Computed values

Within LAK, CN$_2$Nb$_4$ [I4/mmm] is found to have a density of states within about 0.2 eV of the Fermi level of 0.421 states/eV per atom.
PbHgSeTe [R3m] was studied in PBE, where its density of states within about 0.2 eV of the Fermi level equals 0.231 states/eV per atom and its mean Fermi velocity equals 4.915 10⁵ m/s.
Within PBEsol, HfSi$_4$Ti [F222] is found to have a density of states within about 0.2 eV of the Fermi level of 0.339 states/eV per atom.
Within r2SCAN, C$_3$Hf$_2$NZr$_2$ [R$\bar{3}$m] is found to have a density of states within about 0.2 eV of the Fermi level of 0.158 states/eV per atom.
FeGdPt [Imma] ((001) biaxial strain, ε$_∥$ = +2.4%, ε$_⊥$ = 0) was studied in PBE, where its density of states within about 0.2 eV of the Fermi level equals 0.896 states/eV per atom, its spin polarisation near the Fermi level equals -48.06 %, its largest spin moment on one atom equals 6.655 μB, its energy relative to the unstrained cell equals 16.73 meV/atom and its mean in-plane stress, positive in tension equals 6.015 GPa.
Co$_2$IrNi [P$\bar{6}$m2] was studied in r2SCAN, where its density of states within about 0.2 eV of the Fermi level equals 0.781 states/eV per atom, its mean Fermi velocity equals 3.693 10⁵ m/s, its spin polarisation near the Fermi level equals -55.62 % and its largest spin moment on one atom equals 1.978 μB.
Within PBEsol, Mn3Fe3Ge2 [P-6m2] (-4.5% uniaxial strain along [0001], other dimensions held) is found to have a density of states within about 0.2 eV of the Fermi level of 0.868 states/eV per atom, a spin polarisation near the Fermi level of 2.77 %, a largest spin moment on one atom of 1.598 μB, an energy relative to the unstrained cell of 33.09 meV/atom and a uniaxial stress, positive in tension of -21.75 GPa.
Hg$_2$STe [Ima2] was studied in TPSS, where its density of states within about 0.2 eV of the Fermi level equals 0.363 states/eV per atom.
Within RPBE, BaNbSb$_2$ [I4/mmm] (in the BaWSb$_2$ lattice) (remark: doubtful) is found to have a density of states within about 0.2 eV of the Fermi level of 0.559 states/eV per atom.
Ba$_2$S$_6$TiV [P$\bar{3}$m1] was studied in PBEsol (remark: doubtful), where its density of states within about 0.2 eV of the Fermi level equals 0.319 states/eV per atom, its spin polarisation near the Fermi level equals 38.75 % and its largest spin moment on one atom equals 0.235 μB.
Within LDA, Si$_4$TaTi$_2$V [Pmm2] (at 8 GPa) is found to have a density of states within about 0.2 eV of the Fermi level of 0.575 states/eV per atom.
InBPAs [P3m1] (+1.6% biaxial strain in the (10-10) plane) was studied in PBEsol, where its density of states within about 0.2 eV of the Fermi level equals 0.102 states/eV per atom, its energy relative to the unstrained cell equals 5.560 meV/atom and its mean in-plane stress, positive in tension equals 2.929 GPa.
A two-dimensional crystal of GeSe$_8$V$_3$ was studied in LDA (remark: doubtful), where its density of states within about 0.2 eV of the Fermi level equals 0.495 states/eV per atom.
Mn$_2$NiO$_3$ [P$\bar{3}$m1] (-1.6% axial strain in the [0001] direction) was studied in PBE, where its density of states within about 0.2 eV of the Fermi level equals 1.019 states/eV per atom, its spin polarisation near the Fermi level equals -28.85 % and its largest spin moment on one atom equals 4.016 μB.
Within PBEsol, Co$_2$IrPt [C2/m] ((001) biaxial strain, ε$_∥$ = +2%, ε$_⊥$ = 0) is found to have a density of states within about 0.2 eV of the Fermi level of 1.264 states/eV per atom, a mean Fermi velocity of 3.040 10⁵ m/s, a spin polarisation near the Fermi level of -35.51 %, a largest spin moment on one atom of 1.831 μB and a mean in-plane stress, positive in tension of 10.56 GPa.
Within PBEsol+U, Bi2IrAlO6 [P4/mmm, tetragonal] is found to have a density of states within about 0.2 eV of the Fermi level of 0.267 states/eV per atom.
Within PBE, AgPb$_3$ [Pm$\bar{3}$m] (in the AgSb$_3$ lattice) (remark: doubtful: the k-mesh, or the interpolation on it, may be too coarse) is found to have a density of states within about 0.2 eV of the Fermi level of 0.481 states/eV per atom and a mean Fermi velocity of 7.288 10⁵ m/s.
WTiO4 [Cmmm] was studied in PBE, where its density of states within about 0.2 eV of the Fermi level equals 0.640 states/eV per atom, its shear modulus (Hill average) equals 104.0 GPa and its Young's modulus (Hill average) equals 271.2 GPa.
Within PW91, Hf$_2$Nb [P$\bar{3}$m1] (at 2 GPa) is found to have a density of states within about 0.2 eV of the Fermi level of 0.935 states/eV per atom.
AlBaSi [P$\bar{6}$m2] (biaxially strained by -1.5% in the (0001) plane) was studied in PBEsol, where its density of states within about 0.2 eV of the Fermi level equals 0.575 states/eV per atom, its mean Fermi velocity equals 4.248 10⁵ m/s, its energy relative to the unstrained cell equals 5.792 meV/atom and its mean in-plane stress, positive in tension equals -2.298 GPa.
Within rev-vdW-DF2, CHf [P3m1] is found to have a density of states within about 0.2 eV of the Fermi level of 0.337 states/eV per atom.
cubic Laves phase Pd$_2$Sr [Fd$\bar{3}$m] was studied in r2SCAN, where its density of states within about 0.2 eV of the Fermi level equals 0.362 states/eV per atom.
Within LDA, Pt3PdFe3 [R3] (on the lattice of Co3PdFe3) is found to have a density of states within about 0.2 eV of the Fermi level of 1.564 states/eV per atom, a spin polarisation near the Fermi level of 17.31 % and a largest spin moment on one atom of 1.767 μB.
O$_3$PbZr$_2$ [P$\bar{6}$m2] (at 6 GPa) was studied in PBE, where its density of states within about 0.2 eV of the Fermi level equals 0.490 states/eV per atom.
B1 LaS was studied in LDA, where its density of states within about 0.2 eV of the Fermi level equals 0.557 states/eV per atom and its mean Fermi velocity equals 7.088 10⁵ m/s.
CdMn3Te4 [P-3m1] was studied in LDA+SOC (remark: doubtful), where its density of states within about 0.2 eV of the Fermi level equals 0.355 states/eV per atom.
kesterite-type Cu$_2$NiSe$_4$Sn (biaxially strained by +1% in the (110) plane) was studied in PBE, where its density of states within about 0.2 eV of the Fermi level equals 0.726 states/eV per atom.
A sheet of TaWSe4 was studied in r2SCAN, where its density of states within about 0.2 eV of the Fermi level equals 0.486 states/eV per atom.
Within WC, AuLi [Pm$\bar{3}$m] (in the LiHg lattice) is found to have a density of states within about 0.2 eV of the Fermi level of 0.223 states/eV per atom and a mean Fermi velocity of 10.87 10⁵ m/s.
VWCrN3 [P3m1] was studied in LDA, where its density of states within about 0.2 eV of the Fermi level equals 0.635 states/eV per atom.
Within PBEsol, rock-salt NV [Fm$\bar{3}$m] is found to have a density of states within about 0.2 eV of the Fermi level of 0.853 states/eV per atom and a mean Fermi velocity of 4.432 10⁵ m/s.
Within PBEsol, a sheet of YCI (+1.5% uniaxial strain along a shortest lattice vector) is found to have a density of states within about 0.2 eV of the Fermi level of 0.271 states/eV per atom, an energy relative to the unstrained cell of 1.249 meV/atom and a uniaxial stress, positive in tension of 1.504 N/m.